{"formula": "ZnLaGe", "sg": "I-4m2, tetragonal", "xc": "WC", "density of states within about 0.4 eV of the Fermi level [states/eV per atom]": 0.544}
{"formula": "AlAg3La", "sg": "I4mm, tetragonal", "case": "Ge at the Al position (GeAl), 1 in 5", "xc": "DFT-PBEsol", "density of states within about 0.4 eV of the Fermi level [states/eV per atom]": 0.649}
{"formula": "CoNiAs", "sg": "P-62m", "case": "neutral Co vacancy, 27-atom cell", "xc": "DFT-PBEsol", "density of states within about 0.4 eV of the Fermi level [states/eV per atom]": 0.716}
{"formula": "Zn2Au2Ba3P4", "sg": "P-3m1, trigonal", "case": "Al at the Zn position (AlZn), 1 in 8", "xc": "HSEsol", "density of states within about 0.4 eV of the Fermi level [states/eV per atom]": 0.174}